First-principles data

Compound & System & Functional & Remark & Result \\
\hline
surface step TiI4* + SiI3* → TiI3* + SiI4* at the (131) surface of C54-phase TiSi2 with mixed Si/Ti termination (axes a < b < c) & - & optB88-vdW//rev-vdW-DF2 & the same calculation in rev-vdW-DF2 missed its lab check; only an estimate, as no saddle converged; a reactant or product has no intact minimum & transition-state energy relative to the separately adsorbed reactants 1.10 eV \\
V_O–H complex near the a-HfO2/a-InGaZnO4 interface & 0.8 Å from interface 1 on the amorphous InGaZnO4 side & HISS & one site in one model; includes a wider rearrangement of the stack; the passivant doesn't stay bonded at the defect; not checked against measurements & binding energy Eb referenced to an isolated H atom, positive for a bound state, with the defect charge unchanged at +1 3.72 eV \\
2×1-reconstructed (100) face of silicon with one hydrogen atom chemisorbed on every dimer atom & band of the twist of CH2 bonded to two C (mixed with the rock of CH3 bonded to C; one mode per cell) at the reacting site after the step Si-H* + Ru(EtCp)(dmpd) → Si-Ru(EtCp)* + Hdmpd (dmpd = 2,4-dimethylpentadienyl), A_cell = 1.2 nm² & r2SCAN+rVV10 & the product may have lower forms & weight of the assigned motion in the band 59 % \\
amorphous indium gallium zinc oxide with an atomic ratio of In:Ga:Zn = 1:1:4 & Zn atom (with a share of the trapped electrons; neighbours O at 2.01, 2.02 and 2.03 Å; nearest metal Zn at 2.59 Å; 4.01 Å from the defect) at interstitial H (charge -1; as a hydroxyl; nearest metals Zn at 2.3 Å, Zn at 2.5 Å, Zn at 2.5 Å, Zn at 2.6 Å and Ga at 2.9 Å) & HSE06 on r2SCAN geometries & such values missed their lab check; a learned potential made the glass; it may ionize in a larger cell; metals trap two of the electrons, and in HSE06 such forms are almost never as stable as charge +1; includes a lasting rearrangement of the glass; the sign means little, as η is near 1 & ⁶⁷Zn quadrupolar coupling constant C_Q -13.5 MHz; asymmetry parameter of the nuclear quadrupole interaction 0.93 \\
β-Si3N4(0001) with 6.0 NH2 and 6.0 NH per nm² & band of the Si-N stretch of NH2 bonded to Si (mixed with the motion of the slab's own bonds; 2 modes per cell) at the reacting site after the step N-H* + RuCp2 → N-Ru(C5H5)* + CpH, 1.5 nm² cell & HSE06-D3(BJ) & not checked against measurements; the product may have lower forms & IR intensity per cell with the field normal to the surface 9.4 km/mol \\
SiO2/Si0.75Ge0.25(001) interface with the Si0.75Ge0.25 strained to Si & Si dangling bond (backed by two Si and one Ge, a centre of the Pb family) with added OH near the interface, 0.9 Å from interface 1 on the Si0.75Ge0.25 side & HSE06 & one site in one model; shallow levels aren't counted; a lower structure may be missing; includes a wider rearrangement of the stack & stable charge state across the Si0.75Ge0.25 band gap 0.00 e \\
Pt at the coincidence interface of Rh(111) with Al-terminated α-Al2O3(0001) & substituting on the most open Rh site, one solute atom per 0.75 nm², matched at 3:1 surface cells, rotated by 30°, Al2O3 strained by -2.2% and -2.2% & r2SCAN & not checked against measurements; an idealized interface, with no sites tried inside the Al2O3; the cell's two interfaces act on each other across the thin layer; the host has moments that may be an artifact & E_seg vs. substitutional solute in bulk Rh (E_seg < 0: segregation favored) 0.04 eV \\
gas-phase reaction Rh(C5Me5)(CO)2 → Rh(CO)2 + C5Me5 & - & a collision-limit estimate on PBE0-D3(BJ) & not checked against measurements & log10 k∞ (s⁻¹), upper bound, 200 °C -18.0; log10 k∞ (s⁻¹), upper bound, 300 °C -11.3; log10 k∞ (s⁻¹), upper bound, 400 °C -6.6 \\
decomposition of surface-bound CH3CH2OH to surface-bound CH2CH2OH and H on Ru(0001) with 9.8 coadsorbed O atoms per nm² & lateral cell area: 1.02 nm² & RPBE//rev-vdW-DF2 & any barrier to entering the layer is left out & apparent activation barrier, referenced to the gas-phase reactant 1.09 eV \\
amorphous indium gallium zinc oxide with an atomic ratio of In:Ga:Zn = 10:1:1 & In atom (bonded to 6 O at 2.07 to 2.53 Å), defect-free quenched configuration #7 & LAK on r2SCAN geometries & such values missed their lab check, which had only other elements; a learned potential made the glass; the sign means little, as η is near 1 & C_Q(¹¹⁵In) -296 MHz \\
CH3CHCHC(CH3)O adsorbed on Al/Cu-terminated η2-CuAl(001) (axes b < c < a) & - & RPBE//rev-vdW-DF2 & the same calculation in rev-vdW-DF2 missed its lab check & binding energy to the surface (negative if bound) -1.59 eV; energy of formation from CH4(g), H2O(g) and H2(g) 4.37 eV \\
a-SiO2 at a surface coverage of 4.1 OH/nm² & reaction O-H* + O-Ta(NtBu)(NMe2)2* → (O)2Ta(NtBu)(NMe2)* + HNMe2 (later ligand exchange; following O-H* + Ta(NtBu)(NMe2)3 → O-Ta(NtBu)(NMe2)2* + HNMe2; the grafted Ta is bonded to one O of the surface), lateral cell size 1.45 nm² & RPBE//r2SCAN+rVV10 & not checked against measurements; one patch of a glass that a learned potential made & reaction energy to separated products at the most favourable site found -0.25 eV \\
breakup of surface-bound (CH3)2NNH2 into adsorbed N(CH3)2 and NH2 fragments on the (111) face of rhodium already carrying 3.0 PF3 per square nanometer & lateral cell area: 1.01 nm² & harmonic transition-state theory on optB88-vdW//rev-vdW-DF2 & the same calculation in rev-vdW-DF2 missed its lab check on clean surfaces' barriers; the layer rearranges into a higher form than its reference, and a lower one may exist; may be too fast, as any rise to the separated fragments isn't counted & log10 of the forward rate constant in s⁻¹ at 200 °C 7.9; log10 of the forward rate constant in s⁻¹ at 300 °C 9.0; log10 of the forward rate constant in s⁻¹ at 400 °C 9.8 \\
corundum (aluminum oxide) & Mg-N pair (Mg_Al–N_O), charge +1, spin 1/2, about C1 symmetry, nucleus: O with 4 Al at 1.83 to 2.00 Å, 2.44 Å from the atom with the most spin & r2SCAN on HSE06 geometries & - & ¹⁷O NQCC 2.59 MHz; net spin within the atom's Voronoi cell 0.047 electrons \\
substitutional magnesium (Mg_Ga) with additional hydrogen near the a-SiO2/a-InGaZnO4 heterointerface & 2.7 Å from interface 1 on the amorphous InGaZnO4 side & HSE06 & one site in one model & net spin magnetic moment in charge state +1 1 μB; Hirshfeld spin on the main spin-bearing atom, O, q = +1 0.59 μB \\
hexagonal wurtzite Al0.67Sc0.33N(0001) slab between the Ti-terminated (111) surfaces of two TiN electrodes shorted together & 8 cation planes thick, ordered alloy with zigzag chains of the rarer cation, rock-salt TiN strained to fit the film, abrupt single-domain model, with Sc in place of all the outermost cations at its top interface, polarized toward the top interface, planes counted from the interface that the polarization points away from & r2SCAN+rVV10 & not checked against measurements; the electrode is strained by up to 5.6% & local density of states at the Fermi energy in cation plane 7 0.011 per eV per cation; local density of states at the Fermi energy in cation plane 8 0.097 per eV per cation \\